First-principles data

Calculations on CsRbPdSe2 (C2/m) (C2/m order with 36% unlike pairs) with DFT-HSE06 yield a configurational energy relative to the ordered C2/m structure containing 71% unlike pairs of -3.380 meV/atom.